Simulation summary

LDA gives cation-codoped polar orthorhombic ZrO2 containing Y (6.25% of cation sites) and Mo (3.12% of cation sites) (zero stress, single Zr29Y2MoO64 SQS, single domain, axis 1 ∥ long axis, axis 3 ∥ P (fluorite reference)) (remark: not checked against measurements) a piezo coefficient d33 of -3.7 pm/V, a piezo coefficient d31 of -1.4 pm/V, a piezo coefficient d32 of -3.0 pm/V, a piezo coefficient d15 of -2.1 pm/V, a piezo coefficient d24 of 9.9 pm/V and a d33,f with in-plane substrate clamping, along c of -5.22 pm/V.